First-principles data

| Compound | Symmetry | Functional | Result |
|---|---|---|---|
| cubic Y4GaSe3 | Pm-3m | r²SCAN | 4d orbital population per Y atom (occupied states) 2.1; 4s orbital population per Ga atom (occupied states) 1.2; occupied Ga 4s band center relative to the Fermi level -6.16 eV; 4p orbital population per Ga atom (occupied states) 2.5; occupied Ga 4p band center relative to the Fermi level -1.30 eV; 4p orbital population per Se atom (occupied states) 4.6 |
| orthorhombic Sc2Ni2Sn | Cmmm | r²SCAN | 3d orbital population per Sc atom (occupied states) 1.9; occupied Sc 3d band center relative to the Fermi level -2.19 eV; 3d orbital population per Ni atom (occupied states) 8.9; occupied Ni 3d band center relative to the Fermi level -2.03 eV; 5s orbital population per Sn atom (occupied states) 1.5; occupied Sn 5s band center relative to the Fermi level -7.82 eV |
| BaSrPd2Tl4 | Amm2 | r²SCAN | 5p orbital population per Ba atom (occupied states) 5.9; occupied Ba 5p band center relative to the Fermi level -14.08 eV; 4d orbital population per Pd atom (occupied states) 9.4; occupied Pd 4d band center relative to the Fermi level -2.82 eV; 6s orbital population per Tl atom (occupied states) 1.5; occupied Tl 6s band center relative to the Fermi level -6.52 eV |
| Tl2CeU2Se6 | C2/m | r2SCAN+rVV10 | 6d orbital population per U atom (occupied states) 2.2; 5f orbital population per U atom (occupied states) 3.0; occupied U 5f band center relative to the Fermi level -0.76 eV; 4p orbital population per Se atom (occupied states) 4.5; occupied Se 4p band center relative to the Fermi level -3.03 eV |
| monoclinic Ag2CdSnSe3S | Cm | r2SCAN+rVV10 | 4d orbital population per Ag atom (occupied states) 9.8; occupied Ag 4d band centre relative to the VBM -3.33 eV; 4d orbital population per Cd atom (occupied states) 10; occupied Cd 4d band centre relative to the VBM -8.55 eV; 5s orbital population per Sn atom (occupied states) 1.3; occupied Sn 5s band centre relative to the VBM -8.58 eV |
| orthorhombic CaMg2Rh | Pnma | r²SCAN | 4d orbital population per Rh atom (occupied states) 9.1; occupied Rh 4d band center relative to the Fermi level -2.00 eV |
| Ba3PtIn3 | C2/m | r²SCAN | 5p orbital population per Ba atom (occupied states) 6.0; occupied Ba 5p band center relative to the Fermi level -14.08 eV; 5d orbital population per Pt atom (occupied states) 9.2; occupied Pt 5d band center relative to the Fermi level -2.95 eV; 5s orbital population per In atom (occupied states) 1.5; occupied In 5s band center relative to the Fermi level -5.14 eV |
| HoRhZn | Pnma | r²SCAN | 5d orbital population per Ho atom (occupied states) 2.2; occupied Ho 5d band center relative to the Fermi level -2.56 eV; 4d orbital population per Rh atom (occupied states) 8.6; occupied Rh 4d band center relative to the Fermi level -2.43 eV; 3d orbital population per Zn atom (occupied states) 9.9; occupied Zn 3d band center relative to the Fermi level -7.28 eV |
| orthorhombic SrNi5Zn7 | Imm2 | r²SCAN | 3d orbital population per Ni atom (occupied states) 9.0; occupied Ni 3d band center relative to the Fermi level -1.72 eV; 3d orbital population per Zn atom (occupied states) 10; occupied Zn 3d band center relative to the Fermi level -7.49 eV |
| monoclinic Ca3Au2Zn4 | C2/m | r²SCAN | 5d orbital population per Au atom (occupied states) 9.8; occupied Au 5d band center relative to the Fermi level -4.79 eV; 3d orbital population per Zn atom (occupied states) 10; occupied Zn 3d band center relative to the Fermi level -7.45 eV |
| In6Te7 | P21/m | r2SCAN+rVV10 | 5s orbital population per In atom (occupied states) 1.3; occupied In 5s band center relative to the Fermi level -5.21 eV; 5p orbital population per In atom (occupied states) 1.7; 5s orbital population per Te atom (occupied states) 1.7; occupied Te 5s band center relative to the Fermi level -11.05 eV; 5p orbital population per Te atom (occupied states) 4.3 |
| monoclinic AgTeS2O8 | C2/m | r2SCAN+rVV10 | 4d orbital population per Ag atom (occupied states) 9.9; occupied Ag 4d band centre relative to the VBM -0.96 eV; 5s orbital population per Te atom (occupied states) 1.9; occupied Te 5s band centre relative to the VBM -10.12 eV; 5p orbital population per Te atom (occupied states) 2.2; occupied Te 5p band centre relative to the VBM -4.16 eV |
| Na3GaCr2O6 | C2/m | r2SCAN+U | 4s orbital population per Ga atom (occupied states) 0.5; occupied Ga 4s band centre relative to the VBM -5.91 eV; 4p orbital population per Ga atom (occupied states) 0.7; occupied Ga 4p band centre relative to the VBM -4.28 eV; 3d orbital population per Cr atom (occupied states) 4.1; occupied Cr 3d band centre relative to the VBM -1.84 eV |
| orthorhombic Ba2NbMoN5 | Cmc21 | r²SCAN | 5p orbital population per Ba atom (occupied states) 5.9; occupied Ba 5p band centre relative to the VBM -11.64 eV; 4d orbital population per Nb atom (occupied states) 3.2; occupied Nb 4d band centre relative to the VBM -2.68 eV; 4d orbital population per Mo atom (occupied states) 3.9; occupied Mo 4d band centre relative to the VBM -3.89 eV |
| Bi6SbO12 | R-3 | r²SCAN | 5p orbital population per Sb atom (occupied states) 1.1; occupied Sb 5p band center relative to the Fermi level -4.68 eV; 2p orbital population per O atom (occupied states) 5.0; occupied O 2p band center relative to the Fermi level -2.51 eV |
| perovskite thulium cobaltite | - | r2SCAN+U | 5d orbital population per Tm atom (occupied states) 1.2; occupied Tm 5d band centre relative to the VBM -3.29 eV; 3d orbital population per Co atom (occupied states) 7.2; occupied Co 3d band centre relative to the VBM -2.19 eV; 2p orbital population per O atom (occupied states) 5.0; occupied O 2p band centre relative to the VBM -2.71 eV |